Within r2SCAN, Y2In3 [Fdd2] is found to have a colour CIELAB (L*) of 77, a colour CIELAB (a*) of 3, a colour CIELAB (b*) of 4 and a colour CIELAB (C*) of 5.
Within r2SCAN+rVV10, monoclinic Mo₂Te₃Se [Pm, #6] is found to have a colour CIELAB (L*) of 69, a colour CIELAB (a*) of 0.00, a colour CIELAB (b*) of -4 and a colour CIELAB (C*) of 4.